Calculated properties

At the HSE level, H6 Ru1 Sr1 Zn1 (space group R3m) (on the lattice of SrRuCdH6) shows a lowest q = 0 optical phonon frequency ν_opt (minus sign if imaginary) of -62.01 cm^-1.
According to HSE, La1 Mg1 Zn1 (space group P-62m) has a density of states N(E) averaged over approximately EF ± 0.2 eV of 0.724 states/eV per atom, a shear modulus (VRH average) of 20.52 GPa, a polycrystalline Young's modulus (Hill) of 53.10 GPa, a C11 of 60.53 GPa, a C12 of 34.08 GPa and a C13 of 30.22 GPa.
At the r2SCAN+rVV10+SOC level, Cs2SrF4 (space group I4/mmm) (-1% biaxial strain in the (001) plane) shows a strain energy of 1.239 meV per atom and a mean biaxial stress (tension positive) of -0.866 GPa.
At the r2SCAN+D4 level, As1 N6 P1 Zn4 (space group Cm) shows a direction-averaged optical dielectric constant of 5.327 and an isotropically averaged refractive index n(λ → ∞) of 2.308.
At the GGA-PBEsol level, Mg4 S3 Te1 (space group P-43m) shows an εs of 7.
At the GGA-PBEsol level, Hf2OSe (space group P63/mmc) (remark: without LO-TO splitting) shows a maximum zone-center phonon frequency (no LO-TO splitting) of 368 cm^-1.
According to MS-PBEl, Cu1 Ge2 La2 Pd1 (space group P-6m2) (+2.4% uniaxial strain along [1-100]) has a theoretical band gap of 0.0 eV.
According to PBEsol+DMFT, Ge1 Ir1 V1 (space group F-43m) has a largest local d moment surviving at long times in the paramagnet of 0.000 μB and a max. instantaneous d moment of 1.802 μB.
According to rVV10, C1 Hg1 N2 (space group P2_1/c) (+2.4% uniaxial strain along [001], other dimensions held) has a strain energy of 0.963 meV per atom and a uniaxial tensile stress (negative in compression) of 0.791 GPa.
According to SCAN, Al1 Te1 (space group Fm-3m) (-1.5% uniaxial strain along [001]) has a density of states N(E) averaged over approximately EF ± 0.2 eV of 0.418 states/eV per atom, an average Fermi velocity of 10.32 10⁵ m/s, a strain energy of 1.635 meV per atom and a uniaxial tensile stress (negative in compression) of -1.582 GPa.
According to DFT-LDA, NiB4 (space group R-3m) (+2% biaxial strain in the (0001) plane, other dimensions held) has a density of states N(E) averaged over approximately EF ± 0.2 eV of 0.180 states/eV per atom, a strain energy of 9.307 meV per atom and a mean biaxial stress (tension positive) of 10.32 GPa.
According to GGA-PBEsol, C1 K1 P1 (space group Cc) has a direction-averaged optical dielectric constant of 2.856 and an isotropically averaged refractive index n(λ → ∞) of 1.690.